initially unpassivated InP(110) with nitrogen adsorbed to an areal density of 1.4 atoms/nm², 1.47 nm² cell by r2SCAN+rVV10 (remark: a rebuilt layer, which a real surface needn't reach; from a provisional projection; this coverage is unstable against its neighbours, or a lower structure was missed) -> avg. ICOHP (In–P back bonds, intact), before modification, surface In binding 1 added N -4.61 eV, avg. ICOHP (In–P back bonds, intact), after modification, surface In bound to 1 added N -4.75 eV